DFT results

| Crystal | Space group | Case | Functional | Remark | Result |
|---|---|---|---|---|---|
| Ti2NbPd8 | C2/m, no. 12 | - | HSE06 | - | density of states N(E) averaged over approximately EF ± 0.4 eV 0.402 states/eV per atom |
| In3Te4 | R-3m, no. 166 | - | HSE06+D3(BJ) | - | density of states N(E) averaged over approximately EF ± 0.4 eV 0.194 states/eV per atom |
| alpha-Pt2Si | - | Zn substituting for Pt, 6.25% Zn | HSE06 | - | density of states N(E) averaged over approximately EF ± 0.4 eV 0.249 states/eV per atom |
| ordered Zr0.5Ti0.5Se2 | P2/m, no. 10 | Nb substituting for Zr, 1 in 4 | rVV10 | - | density of states N(E) averaged over approximately EF ± 0.4 eV 0.426 states/eV per atom |
| Ti3Sn | Pm-3m, no. 221 | Zr substituting for Sn, 1 in 8 | r²SCAN | - | density of states N(E) averaged over approximately EF ± 0.4 eV 1.278 states/eV per atom |
| Mg12PtIn3 | P4/mmm, no. 123 | - | AM05 | - | density of states N(E) averaged over approximately EF ± 0.4 eV 0.413 states/eV per atom |
| Ba2RhCu2 | R-3m, no. 166 | Ni substituting for Cu, 1 in 14 | PBEsol | - | density of states N(E) averaged over approximately EF ± 0.4 eV 0.817 states/eV per atom |
| full-Heusler FeCo2Ge | - | Rh substituting for Co, 1 in 16 | PBEsol | - | density of states N(E) averaged over approximately EF ± 0.4 eV 1.116 states/eV per atom; DOS spin polarization near EF -66.15 %; net spin magnetisation per cell 42.97 μB; largest single-site spin moment (m_max) 2.754 μB |
| ordered Ba0.25Ca0.75Al2 | Cm, no. 8 | neutral Ca interstitial, 36-atom cell | optPBE-vdW | - | density of states N(E) averaged over approximately EF ± 0.4 eV 0.504 states/eV per atom |
| HfGe | Fm-3m, no. 225 | neutral vacant Ge site, 32-atom cell | PBEsol | - | density of states N(E) averaged over approximately EF ± 0.4 eV 0.310 states/eV per atom |
| Ag7Sn | Fm-3m, no. 225 | Pb substituting for Sn, 1 in 4 | r²SCAN+SOC | doubtful | density of states N(E) averaged over approximately EF ± 0.4 eV 0.287 states/eV per atom |
| NbMoCoAl9 | P312 | - | MS0 | - | density of states N(E) averaged over approximately EF ± 0.4 eV 0.551 states/eV per atom |
| AuBiOS | Cmme, no. 67 | Sn substituting for Bi, 1 in 8 | vdW-DF3-opt1 | - | density of states N(E) averaged over approximately EF ± 0.4 eV 0.156 states/eV per atom |
| MoW5Si2 | P-4m2 | - | HSE06 | - | density of states N(E) averaged over approximately EF ± 0.4 eV 0.345 states/eV per atom; VRH shear modulus G 157.2 GPa; polycrystalline Young's modulus (Hill) 401.7 GPa; Γ-point frequency of the computational cell's topmost phonon branch 341.8 1/cm; mixing enthalpy with respect to Pm-3n Mo3Si and Pm-3n W3Si -2.565 meV atom⁻¹; Hill-averaged Poisson ratio 0.278 |
| YOs3B2 | P6/mmm, no. 191 | neutral Os antisite on the Y site, 36-atom cell | r²SCAN+SOC | - | density of states N(E) averaged over approximately EF ± 0.4 eV 0.522 states/eV per atom |
| La2Ag4InGa3 | P-4m2, no. 115 | neutral vacant Ga site (4-fold site), 30-atom cell | PBEsol | - | density of states N(E) averaged over approximately EF ± 0.4 eV 0.644 states/eV per atom |